DFT results

isolated Cu adatom on W(110) with 25% Ge in the top layer; DFT-PBEsol (remark: not checked against measurements; the added element's arrangement is assumed); hopping barrier along the easiest diffusion direction: 0.608 eV; barrier for replacement of a surface-layer atom by the adatom (exchange process): 0.446 eV
dipolar dissociation (DD) channel e + MoH2Cl → H⁻ + [MoHCl]⁺ + e (gas phase, rearranged cation); ωB97M-V//ωB97X-D3(BJ) (remark: not checked against measurements); thermochemical threshold at 0 K: 9.75 eV
anatase titanium dioxide (I41/amd, No. 141), vacancy–H defect pair (V_Ti–H_i), in its lowest form at each charge; DFT (r2SCAN) (remark: not checked against measurements); minimum principal component of the elastic dipole tensor, charge state -3, Fermi level at the valence band maximum (positive for expansion): -2.0 eV; intermediate principal value of the elastic dipole tensor (positive = expansive) for charge state -3, Fermi level at the VBM: 10.3 eV; most positive principal value of the elastic dipole tensor for charge state -3, Fermi level pinned at the VBM (positive for an expansive defect): 11.8 eV
CH/Ir(211) adsorption system; rev-vdW-DF2 (remark: this method missed its lab check); formation energy referenced to gas-phase CH4 and H2: 0.45 eV
F⁻ formation from gaseous GeH3F by electron-induced ion-pair dissociation, leaving GeH3⁺; PBE0-D3(BJ)//ωB97X-D3(BJ) (remark: not checked against measurements); thermochemical threshold at 0 K: 9.98 eV
atomic Cl adsorbed on bare AlN(10-10), coverage 1.08 per nm²; r2SCAN+rVV10; q_ads (Bader, net): -0.83 e; ΔE_vac on adsorption: 0.67 eV; unsigned net spin moment of the adsorbate by Hirshfeld population analysis: 0.04 μB
FSG dielectric (SiOF) with [F] = 7 at.% (Si36F8O68), reaction Si-O + H2 → Si-H + H-O of one molecule with one Si-O bond, at one 1.62 Å bond picked for a low transition state, with the attacked Si bonded to 1 F and 3 O, and the leaving O to 2 Si at an angle of 135° to the bond, at the transition state; r2SCAN+rVV10 (remark: the glass is a bond-switching model); net atomic charge on the attacked Si (Bader): 3.22 e; q_Bader(leaving O): -1.53 e; net Bader charge on the reacting molecule's attacking H: -0.49 e; net Bader charge on the transferring H: 0.45 e
amorphous SiO2 slab with an areal density of 4.1 OH per nm², etch step (*O)3Si(OH) + HF(g) → (*O)2SiF(OH) + *OH (HF breaking the Si-O back bond), at a site where one Si atom starts bonded to O at 1.60, O at 1.63, O at 1.64, O at 1.64 Å, 1.45 nm² cell; r2SCAN+rVV10 (remark: one patch of a glass that a learned potential made; one site of one small amorphous model; the surface is metastable, as it has a lower form); Si-F separation at the saddle point (bond formed in the reaction): 2.01 angstrom; O-H separation at the saddle point (bond formed in the reaction): 1.07 angstrom; interatomic F-H distance in the activated complex (bond cleaved by the reaction): 1.35 angstrom; interatomic Si-O distance in the activated complex (bond cleaved by the reaction): 1.84 angstrom; minimum possible magnitude of the TS imaginary frequency: 394 cm⁻¹
amorphous In-Ga-Zn oxide (In:Ga:Zn = 5:1:6), H atom (neighbours Zn at 1.66 Å (which has 3 O), Zn at 1.72 Å (3 O); nearest O at 2.71 and 2.72 Å) at interstitial H (charge -1; as H on metal; nearest metals Zn at 1.7 Å, Zn at 1.7 Å, Ga at 2.8 Å, Zn at 3.0 Å and In at 3.1 Å); HSE06 on r2SCAN geometries (remark: such values missed their lab check, which had only other elements; a learned potential made the glass; usually not the lowest form at this charge); quadrupolar coupling C_Q(²H): 0.061 MHz; asymmetry ηQ of the quadrupole coupling tensor: 0.39
the gas-phase reaction SiH3Cl → SiH3 + Cl; a collision-limit estimate on ωB97M(2)//PBE0-D3(BJ) with Lindemann falloff (remark: not checked against measurements); common logarithm of an upper bound to k in s⁻¹ at 300 °C, N2 bath gas at 100 Pa: -26.8
Ru/Cu(100) (single adatom, 3% biaxial compression); r2SCAN+rVV10; d_min(adatom–Cu) at the lowest-energy adsorption site: 2.45 angstrom; adatom height at the lowest-energy site, relative to the outermost atom of the clean surface: 1.72 angstrom; Bader charge at the preferred adsorption site: -0.01 e; adatom local spin magnetic moment, magnitude, by Hirshfeld analysis at the energetically most favourable site: 2.26 μB
monoclinic HfO2 (P21/c), Mg on Hf's site next to N on O's site, charge +2, spin 1/2, on the O site with 3 Hf at a mean 2.08 Å, about C1 symmetry, nucleus: Hf with 7 O at 2.07 to 2.26 Å, 3.31 Å from the atom with the most spin; PBEsol on HSE06 geometries; Voronoi spin population of the atom: 0.011 electrons
4H-SiC (P63mc) with P on 6.25% of the Si sites (3.0×10²¹ cm⁻³), periodic array of neutral dopants, site beside 4 C (quasi-cubic), at the undoped r2SCAN lattice, site symmetry 3m; DFT (r2SCAN) (remark: not checked against measurements; another form is close in energy, and other methods may prefer it); change in the Fermi level's height above the CBM on including SOC (rigid bands of the undoped host filled with as many electrons): 0.000 eV
amorphous ternary oxide containing gallium and zinc in a mole ratio of 1 to 5, Zn atom (neighbours O at 1.88, 1.91 and 1.96 Å; nearest metal Zn at 2.99 Å; 2.03 Å from the defect) at an O vacancy (charge +1; the missing O was bonded to 1 Ga and 2 Zn; nearest metals Ga at 1.7 Å, Zn at 1.9 Å, Zn at 2.0 Å, Ga at 3.1 Å and Zn at 3.2 Å); HSE06 on r2SCAN geometries (remark: a learned potential made the glass; this form is never the stable one in HSE06); s-channel spin population in the atom's projector augmented-wave sphere: 0.004 electrons; p contribution to the atom's net spin in its projector augmented-wave (PAW) sphere: 0.016 electrons; d-projected spin population within the atomic PAW sphere: 0.012 electrons
wurtzite gallium nitride, Cd atom occupying a Ga lattice site (Cd_Ga), net spin 1 μB at charge 0 and 0 μB at charge -1; DD-r2SCAN (remark: such barriers missed their lab check, and real ones can be far lower); classical barrier to electron trapping by the defect in charge state 0, from configuration-coordinate curves: 2.14 eV
Be + Mg system (two neutral atoms in free space), lowest electronic state found; scalar-relativistic r2SCAN; energy of the next electron configuration found above the lowest at 0.7 Å separation: 0.74 eV; energy of the next electron configuration found above the lowest at 1.2 Å separation: 0.97 eV; energy of the next electron configuration found above the lowest at 1.3 Å separation: 0.67 eV; energy of the next electron configuration found above the lowest at 1.4 Å separation: 0.35 eV; energy of the next electron configuration found above the lowest at 1.5 Å separation: 0.03 eV; energy of the next electron configuration found above the lowest at 1.6 Å separation: 0.28 eV
electron attachment to an isolated AlF2(NH2) molecule with dissociation into neutral AlF2 and the NH2⁻ anion; B2GP-PLYP-D3(BJ)//ωB97X-D3(BJ) (remark: not checked against measurements); thermochemical threshold at 0 K: 3.92 eV
gas-phase reaction Si(OMe)3(OEt) → Si(OH)(OMe)3 + C2H4; ωB97M-V//PBE0-D3(BJ) (remark: not checked against measurements); single-step enthalpy barrier at 298 K: 259.9 kJ mol⁻¹; ΔG^‡ for one step at 298 K, 1 bar: 260 kJ mol⁻¹; ΔG^‡ for one step at 500 K, 1 bar: 259 kJ mol⁻¹; ΔG^‡ for one step at 700 K, 1 bar: 258 kJ mol⁻¹
tricarbonyl(2,3-dimethylbutadiene)ruthenium adsorbed on bare α-MoO3(010), coverage 0.77 per nm², intact; HSE06-D3//r2SCAN+rVV10 (remark: not checked against measurements; the gap nearly closes, so it's sensitive to the cell and method); adsorption energy, negative when adsorption is favourable: -0.58 eV
4H-silicon carbide (P63mc, No. 186), Ir atom occupying a Si lattice site (Ir_Si), in its lowest form at each charge; hybrid DFT (HSE06) (remark: its two charges lie on unlike sites or axes; not checked against measurements); CTL (+1/0) referenced to the valence band edge, cell volume changed hydrostatically by -1.5%: 1.764 eV; CTL (+1/0) referenced to the valence band edge, cell volume changed hydrostatically by +1.5%: 1.745 eV; (+1/0) charge transition level above the VBM at -2% biaxial strain in the (001) plane: 1.573 eV; (+1/0) charge transition level above the VBM at +2% biaxial strain in the (001) plane: 1.758 eV; CTL (+1/0) from the valence band edge at -1% strain, [100] uniaxial loading, most favourable orientation: 1.666 eV; CTL (+1/0) from the valence band edge at +1% strain, [100] uniaxial loading, most favourable orientation: 1.737 eV
otherwise H-covered Si(110), band of the Ge-H stretch of GeH3 bonded to Si (one mode per cell) at the reacting site after the step GeH4(g) → GeH3* + H* (at two bonded surface atoms (bare Si and bare Si)), 1.3 nm² cell; DFT-PBEsol (remark: not checked against measurements; the product may have lower forms); IR band intensity per simulation cell (electric field along the surface normal): 0.1 km/mol
Mo(C2H5)I3(a) → Mo(C2H4)I3(a) + H(a) on the Mo(110) facet; r2SCAN+rVV10//rev-vdW-DF2 (remark: the same calculation in rev-vdW-DF2 missed its lab check); barrier height from the adsorbed reactant to the transition state: 0.69 eV
monoclinic HfO2(010) sandwiched between TiN(001) electrodes, O atom (bonded to 3 Hf at 2.04 to 2.16 Å; 3.1 Å from the defect's centre; 4.4 Å into the monoclinic HfO2(010) from the electrode's outer plane) at N on O's site (2.1 Å into the monoclinic HfO2(010) from the electrode's outer plane) in a stack; LAK ΔSCF on r2SCAN geometries (remark: atoms' shifts narrowly missed their lab check; one small model of the interface; the stack has a lower, rebuilt form; includes a wider rearrangement of the stack; atoms move off their sites; the shift's zero is unsure by a few tenths of an eV); ΔEB(O 1s) with respect to the mean EB 3 to 5.5 Å from the metal in monoclinic HfO2(010) without the defect: 0.82 eV
Ruddlesden-Popper phase Sr3Ti2O7 with 4 Ca substituted for Sr in a cell of 2 formula units, lowest arrangement found, stress-free, space group Cmc21, the ideal Ruddlesden-Popper cell's axes a ≤ b, single domain at 0 K and fixed strain; r2SCAN+rVV10 with PBEsol's Born charges and ε∞ (remark: this method missed its lab check; seems to include a switch that may be irreversible; the cell is polar, so this may be a frozen ferroelectric's response); relative permittivity εr in the b direction from the D–E chord between ±1 MV/cm: 179; induced dipole moment per unit volume along b at 1 MV/cm (dielectrically stiffer sense): 8.15 μC/cm2; stored energy density at 1 MV/cm along the b axis for the stiffer field polarity: 3.63 J/cm³; field-induced polarization at 1 MV/cm along b in the softer sense: 23.44 μC/cm2; b-axis energy storage density (ESD) at 1 MV/cm in the softer sense: 4.14 J/cm³
clean Pt(111) surface, one impact of a neutral 6.8 eV Xe atom, incident at 45° from the normal, on a line that passes 1.31 Å from Pt at the top and 1.61 Å from Pt at the top, slab at 0 K, depths below the host's highest atom, negative above it; r2SCAN molecular dynamics (remark: one trajectory, not a mean); slab kinetic energy at 392.3 fs: 1.27 eV
an isolated pair of neutral Na and Os atoms, lowest electronic state found, positive if the Os end is positive; scalar-relativistic r2SCAN; dipole moment μ at an interatomic distance of 0.6 Å: 1.31 D; dipole moment μ at an interatomic distance of 0.7 Å: 1.99 D; dipole moment μ at an interatomic distance of 0.8 Å: -1.32 D; dipole moment μ at an interatomic distance of 0.9 Å: 0.81 D; dipole moment μ at an interatomic distance of 1 Å: -4.36 D; dipole moment μ at an interatomic distance of 1.1 Å: -3.77 D
InGaZnO4 (P2/m), interstitial N, Ga and Zn ordered in rows, charge 0, C1 but nearly Cs symmetry, local vibrational mode: the 2nd highest of 2, an asymmetric Ga-N-In stretch; DFT (r2SCAN) (remark: its lab check passed, but had no case like this); harmonic frequency ω: 746 cm⁻¹; ν̃_harm (¹⁴N → ¹⁵N at the defect's N): 725 cm⁻¹
gaseous MoH2Cl3⁻, anion of: trichlorodihydridomolybdenum; ωB97M-V//ωB97X-D3(BJ); spin degeneracy of the electronic ground state: 3
Sc (single atom) / free-standing pristine hexagonal SiO2 bilayer, where it lands, in a periodic sheet of 84 atoms; r2SCAN+rVV10; absolute HOMO level on the vacuum scale, atom side: -2.77 eV; LUMO energy relative to the vacuum level on the atom's side: -2.31 eV
one added water molecule (whole or as two hydroxyls) in amorphous In-Ga oxide (In:Ga = 1:2), charge 0, as two hydroxyls, with O bonded to Ga at 1.84 Å, Ga at 1.94 Å, and O bonded to Ga at 1.93 Å, Ga at 2.01 Å; DFT (r2SCAN) (remark: a learned potential made the glass); highest harmonic wavenumber of the defect with the host atoms frozen: 3677 cm⁻¹; Bader charge averaged over those O atoms: -1.31 e
one Y atom on free-standing monolayer h-BN with a six-atom hole (one ring) whose 6 rim atoms each carry one H, where it lands; r2SCAN+rVV10; net atomic charge of Y from Bader analysis: 0.98 e; m_Hirshfeld(Y): 0.87 μB; total magnetization: 1 μB; nearest-neighbor Y–H distance: 2.19 angstrom; nearest-neighbor Y–N distance: 2.41 angstrom; nearest-neighbor Y–B distance: 2.61 angstrom
amorphous Ga-Zn oxide (Ga:Zn = 1:1), Ga atom (neighbours O at 1.80, 1.82, 1.83 and 1.88 Å; nearest metal Ga at 2.90 Å; 2.25 Å from the defect) at interstitial H (charge +1; as a hydroxyl; nearest metals Ga at 2.2 Å, Zn at 2.4 Å, Zn at 2.5 Å, Zn at 2.6 Å and Ga at 2.7 Å); HSE06 on r2SCAN geometries (remark: such values missed their lab check; a learned potential made the glass); ⁷¹Ga quadrupolar coupling constant C_Q: -13.5 MHz; asymmetry ηQ of the quadrupole coupling tensor: 0.50